Computed values

Calculations on MoHfS4 (R3m, No. 160) with r2SCAN+D3(BJ) yield a density of 5.640 g/cm³, a mean distance to the nearest neighbour of 2.477 Å, a lattice constant a of 3.347 Å, a lattice constant c of 36.66 Å and a mean distance from the Hf site to its 6 nearest neighbours of 2.508 Å.

Calculations on Ag2TeBr6 (R-3, No. 148) with r2SCAN+D3(BJ) yield a density of 5.188 g/cm³, a mean distance to the nearest neighbour of 2.753 Å, a lattice constant a of 7.023 Å, a lattice constant c of 18.50 Å and a mean distance from the Br site to its 3 nearest neighbours of 2.831 Å.

Calculations on KC (P-62m, No. 189) with r2SCAN yield a density of 1.786 g/cm³, a mean distance to the nearest neighbour of 2.153 Å, a lattice constant a of 7.701 Å, a lattice constant c of 5.550 Å and a mean distance from the K site to its 6 nearest neighbours of 3.062 Å. When KC (I41/acd) is measured, the density is 1.62 g/cm³ (X-ray).

With r2SCAN, we obtain for ruthenium (Ru) (Fmm2, No. 42) a density of 12.25 g/cm³, a mean distance to the nearest neighbour of 2.589 Å, a lattice constant a of 2.706 Å, a lattice constant b of 13.02 Å, a lattice constant c of 4.668 Å and a shortest distance from Ru to another atom of 2.589 Å. Experiment gives Ru (hexagonal close packed, P63/mmc) a density of 12.2 g/cm³.

Calculations on double perovskite strontium aluminum tantalate (Fm-3m, No. 225) (+1% equibiaxial strain in (110)) with r2SCAN yield a density of 6.646 g/cm³, a mean distance to the nearest neighbour of 2.093 Å, a shortest distance from O to its first shell of neighbours of 1.917 Å, a longest distance from O to its first shell of neighbours of 1.992 Å and a strain normal to the (110) plane of -0.583 %.

With r2SCAN, we obtain for GaTaB (P21/m, No. 11) a density of 11.57 g/cm³, a mean distance to the nearest neighbour of 2.225 Å and a mean distance from Ga to its 9 nearest neighbours of 2.711 Å.

Calculations on In2Mg6Sr (P4/mmm, No. 123) with r2SCAN yield a density of 3.312 g/cm³, a mean distance to the nearest neighbour of 3.030 Å, a lattice constant a of 4.679 Å, a lattice constant c of 10.61 Å and a mean distance from In to its 5 nearest neighbours of 2.893 Å.

With PBEsol, we obtain for AuAgCo2Ca2Ge4 (C222, No. 21) (remark: not the ground state) a density of 7.387 g/cm³, a mean distance to the nearest neighbour of 2.610 Å, a lattice constant a of 5.850 Å, a lattice constant b of 10.40 Å, a lattice constant c of 5.865 Å and a mean distance from Au to its 4 nearest neighbours of 2.477 Å.

With r2SCAN, we obtain for IrRh3 (Pm-3m, No. 221) (+1.5% uniaxial strain parallel to [001]) a density of 14.95 g/cm³, a mean distance to the nearest neighbour of 2.682 Å, a shortest distance from Ir to its first shell of neighbours of 2.682 Å, a longest distance from Ir to its first shell of neighbours of 2.709 Å and a mean transverse strain of -0.436 %.

With rVV10, we obtain for GaInTe3 (P21/m, No. 11) a density of 5.427 g/cm³, a mean distance to the nearest neighbour of 2.760 Å, a lattice constant a of 7.515 Å, a lattice constant b of 4.309 Å, a lattice constant c of 11.21 Å and a β of the conventional cell of 107.0 °.

Calculations on Cd3Zn3Se2Te4 (Cm) with r2SCAN yield a density of 5.597 g/cm³, a mean distance to the nearest neighbour of 2.603 Å, a lattice constant a of 22.83 Å, a lattice constant b of 4.356 Å, a lattice constant c of 7.171 Å and a β of the conventional cell of 90.06 °.

Calculations on MgSrSi3 (I-4m2, No. 119) with r2SCAN yield a density of 3.090 g/cm³, a mean distance to the nearest neighbour of 2.736 Å, a lattice constant a of 4.515 Å, a lattice constant c of 10.34 Å and a mean distance from the Si site to its first shell of neighbours of 2.605 Å.

Calculations on GaIn4PSb4 (R3m, No. 160) with PBEsol yield a density of 5.523 g/cm³, a mean distance to the nearest neighbour of 2.687 Å, a lattice constant a of 4.461 Å, a lattice constant c of 54.80 Å and a mean distance from the Ga site to its 4 nearest neighbours of 2.689 Å.

With PBEsol, we obtain for iron platinum (FePt) (P4/nmm, No. 129) a density of 15.53 g/cm³, a mean distance to the nearest neighbour of 2.584 Å, a lattice constant a of 2.689 Å, a lattice constant c of 7.422 Å and a mean distance from the Fe site to its 12 nearest neighbours of 2.619 Å. As measured, FePt (P4/mmm) has a density of 15.5 g/cm³ (equiatomic permanent-magnet alloy).

Calculations on ZnCdCa2Te4 (I-4, No. 82) with r2SCAN yield a density of 4.249 g/cm³, a mean distance to the nearest neighbour of 2.790 Å, a lattice constant a of 6.891 Å, a lattice constant c of 12.65 Å and a mean distance from the Ca site to its 4 nearest neighbours of 3.067 Å.

With r2SCAN, we obtain for TaLuGe4 (Amm2, No. 38) a density of 9.922 g/cm³, a mean distance to the nearest neighbour of 2.662 Å, a lattice constant a of 3.752 Å, a lattice constant b of 3.792 Å, a lattice constant c of 15.21 Å and a mean distance from the Ta site to its 10 nearest neighbours of 2.824 Å.